UNbO5 in P2221; r2SCAN+U; average electron effective mass 2.10 mₑ
orthorhombic PbNa4F6 in Cmcm, No. 63; r²SCAN; average electron effective mass 0.86 mₑ
CrNbF6 in I4/mmm; r2SCAN+U; average electron effective mass 49.00 mₑ
trigonal Ba2TeBr2 in P-3m1, No. 164; r2SCAN+rVV10; average electron effective mass 0.57 mₑ
monoclinic InAsSe3 in C2/m, No. 12; r2SCAN+rVV10; average electron effective mass 0.28 mₑ
monoclinic Bi2AgLiS4 in P2/m, No. 10; r²SCAN; average electron effective mass 0.27 mₑ
triclinic BOS in P1, No. 1; r2SCAN+rVV10; average electron effective mass 0.39 mₑ
cubic N2H8RuCl6 in Fm-3m, No. 225; r2SCAN+rVV10; average electron effective mass 2.80 mₑ
BaZnP2O7 in P-1; r²SCAN; average electron effective mass 0.55 mₑ
cubic WYBaNaO6 in F-43m, No. 216; r²SCAN; average electron effective mass 0.70 mₑ
monoclinic SnNa4O3 in Cc, No. 9; r²SCAN; average electron effective mass 1.40 mₑ
trigonal NiLaCsBr6 in P312, No. 149; r2SCAN+U+rVV10; average electron effective mass 31.00 mₑ
monoclinic SmNdBr5 in P21/m, No. 11; r2SCAN+rVV10; average electron effective mass 1.90 mₑ
Sr2CoPdO5 in Cmc21; r2SCAN+U; average electron effective mass 1.30 mₑ
monoclinic C16H10F2N2 in P21/c, No. 14; r2SCAN+rVV10; average electron effective mass 3.10 mₑ
cubic IrCu6O8Cl in Fm-3m, No. 225; r²SCAN; average electron effective mass 3.70 mₑ
tetragonal Bi2CdMgCs2 in P-4m2, No. 115; r2SCAN+rVV10; average electron effective mass 0.15 mₑ
BaB2Se4 in I4/m; r²SCAN; average electron effective mass 1.20 mₑ
monoclinic PaCdNa2Se4 in P2/m, No. 10; r2SCAN+rVV10; average electron effective mass 23.00 mₑ
monoclinic RhSF in P21/c, No. 14; r²SCAN; average electron effective mass 1.40 mₑ
TlC3ON3 in C2/c; r²SCAN; average electron effective mass 3.70 mₑ
LuPuO4 in P4/mmm; r²SCAN; average electron effective mass 1.80 mₑ
monoclinic HfCu2Cs2S4 in C2/m, No. 12; r²SCAN; average electron effective mass 0.56 mₑ
CsNa2TlCl6 in R3; r2SCAN+rVV10; average electron effective mass 1.50 mₑ
monoclinic MnMgTlBr5 in C2/c, No. 15; r2SCAN+U+rVV10; average electron effective mass 1.30 mₑ
NaEuP2O7 in P21/c; r²SCAN; average electron effective mass 13.00 mₑ
RuTa2(P2O7)3 in P21/c; r²SCAN; average electron effective mass 4.60 mₑ
monoclinic dibarium magnesium disilicate; r²SCAN; average electron effective mass 0.48 mₑ
KGdMgTe3 in Cmcm; r2SCAN+rVV10; average electron effective mass 24.00 mₑ
hexagonal Ca3Be6B5O16F in P63/m, No. 176; r²SCAN; average electron effective mass 3.80 mₑ
RbMo(SO4)2 in P-3; r2SCAN+U; average electron effective mass 8.80 mₑ
monoclinic W4Sr5Ba7N16 in P21, No. 4; r²SCAN; average electron effective mass 1.20 mₑ